Computed values

* In2Ga3P4As (Imm2), neutral P vacancy (site 2 of 4), 30-atom cell, from the pure elements: r2SCAN+SOC (remark: doubtful: it includes the strain energy of another functional's geometry) ΔE_f 2.59 eV
* NaGeP (P6_3mc), (11-20)-oriented surface, 9.0 Å slab: DFT-LDA (remark: doubtful: it includes the strain energy of another functional's geometry) surface energy per unit area 0.83 J m⁻²
* GaInB2N4 (I-42m), neutral nitrogen vacancy, 32-atom host supercell: r2SCAN meta-GGA (remark: doubtful: the result may have an error that comes from the set-up or the analysis) average outward relaxation of the first-neighbor shell around the defect 0.306 angstrom
* SbSeCl (P2_1/m), neutral selenium-on-antimony antisite defect, 24-atom host supercell: DFT-LDA (remark: doubtful: the moment doesn't fit the electron count, so bands are partly filled on this k-mesh) net spin magnetic moment per cell 0.667 μB, maximum spin magnetic moment on a single atom 0.254 μB
* Cu3Ag4 (C2/m), (001)-oriented surface, 15.1 Å slab: vdW-DF-cx (remark: doubtful: it includes the strain energy of another functional's geometry) surface energy per unit area 1.39 J m⁻²
* AlCuPdRh (F-43m), neutral copper-on-aluminum antisite defect, 32-atom host supercell: r2SCAN meta-GGA D(E) averaged from about 0.4 eV below to about 0.4 eV above E_F 0.506 states/eV per atom
* Al2Ga3N2P3 (I-4m2), neutral gallium self-interstitial, 50-atom supercell, referenced to the pure elements: r2SCAN meta-GGA ΔE_f 2.59 eV
* TiSi2-type Al2Ru, aluminum-site silver, 1 out of 16: DFT (PBEsol) calculated HOMO-LUMO energy gap ΔE_HL 0.000 eV
* InAu3Pd (C2/c): r2SCAN+SOC D(E) averaged from about 0.4 eV below to about 0.4 eV above E_F 0.289 states/eV per atom
* SnIn3Pd12 (P4/mmm), indium-site mercury (site 1 of 2), 1 out of 6: DFT (PBEsol) D(E) averaged from about 0.4 eV below to about 0.4 eV above E_F 0.757 states/eV per atom
* Co2CuAl3 (P4/mmm), (101) surface, 8.1 Å film: HSE06 hybrid DFT (remark: doubtful: it includes the strain energy of another functional's geometry) surface energy per unit area 1.67 J m⁻²
* IrTi4Zr (C2/m), (010)-oriented surface, 6.7 Å slab: DFT (PBEsol) surface energy per unit area 2.02 J m⁻²
* SnCd7S2Se6 (P1), neutral selenium-on-sulfur antisite defect (next to 6 Cd), 32-atom supercell, referenced to the pure elements: r2SCAN+D3(BJ)-ATM (remark: doubtful: it includes the strain energy of another functional's geometry) ΔE_f 0.19 eV
* Cr2VScO6 (R3): r2SCAN+rVV10 maximum spin magnetic moment on a single atom 2.515 μB
* Ga2CuBa (Cmcm): PBEsol+U+SOC calculated E_gap 0.00 eV
* wurtzite BN, boron-site copper, 1 out of 24: r2SCAN meta-GGA net spin magnetic moment per cell 2 μB, maximum spin magnetic moment on a single atom 0.701 μB
* Zn4CaSr3O8 (Pm): rigid-ion Morse (force field) transverse sound velocity v_t of the polycrystalline aggregate 2.836 km s⁻¹, Debye temperature derived from elastic moduli 396.2 K
* AlYN2 (Pna2_1), (010)-oriented surface, 7.0 Å slab: DFT (PBEsol) calculated direct gap E_g,dir 2.077 eV
* Mg3CaF8 (Pm-3m): HSE06 hybrid DFT (remark: doubtful: the cell and its end members may not have kept one structure) energy of mixing ΔE_mix (reference states: CaF2 and MgF2, both in space group Fm-3m) 44.64 meV per atom
* Cr3Ge (Pm-3n), As substituting for Ge, 1 in 8: DFT-LDA D(E) averaged from about 0.4 eV below to about 0.4 eV above E_F 0.748 states/eV per atom
* Sb2AsS2 (C2/m): rVV10 D(E) averaged from about 0.4 eV below to about 0.4 eV above E_F 0.043 states/eV per atom
* ZrW2O8 (Pmn21), neutral W vacancy (site 2 of 2), 44-atom cell, from the pure elements: r2SCAN meta-GGA ΔE_f 14.36 eV
* ZnInGa (P-1): SOGGA11 D(E) averaged from about 0.4 eV below to about 0.4 eV above E_F 0.375 states/eV per atom
* FeTaTe2 (P3m1), sheet, 1-layer: r2SCAN+D3(BJ) E_f -0.12 eV/atom
* Ag3VS3Se (R3m): r2SCAN meta-GGA E_onset (α = 10 μm⁻¹) 1.579 eV, reflectance at 589 nm 23.46 %, 589 nm refractive index 2.717, extinction coefficient k at 589 nm 0.619, 193 nm refractive index 1.990, extinction coefficient k at 193 nm 1.154
* CaBa2S3 (Immm), (100)-oriented surface, 6.4 Å slab: N12-SX ionization potential (IP) 3.91 eV
* ZrMo3S6Te2 (P3m1): TPSS D(E) averaged from about 0.4 eV below to about 0.4 eV above E_F 0.219 states/eV per atom
* ZnCd3SeTe3 (Pm), neutral cadmium vacancy (next to 1 Se and 3 Te), 32-atom host supercell: r2SCAN meta-GGA calculated largest E_g near the Fermi energy 1.226 eV, calculated HOMO-LUMO energy gap ΔE_HL 0.000 eV
* KPO2F2 (Pnma), phosphorus-site germanium, 1 out of 4: HSE06 hybrid DFT calculated largest E_g near the Fermi energy 3.745 eV, calculated HOMO-LUMO energy gap ΔE_HL 2.052 eV, net spin magnetic moment per cell 1 μB, maximum spin magnetic moment on a single atom 0.453 μB
* CeN (Fm-3m), neutral lithium interstitial defect, 32-atom host supercell: r2SCAN meta-GGA D(E) averaged from about 0.4 eV below to about 0.4 eV above E_F 1.202 states/eV per atom
* CaY2Al9 (R-3m), Hf substituting for Ca, 1 in 4: BEEF-vdW substitution energy 1.04 eV
* AgPtO2 (P2/m), silver-site mercury (site 2 of 2), 1 out of 6: r2SCAN meta-GGA unit-cell edge length a 6.317 angstrom, length of lattice vector b 3.094 angstrom, lattice constant c 6.345 angstrom, average distance from the dopant site to its 2 nearest neighbors 2.254 angstrom, atomic volume change ΔΩ/Ω_0 1.514 %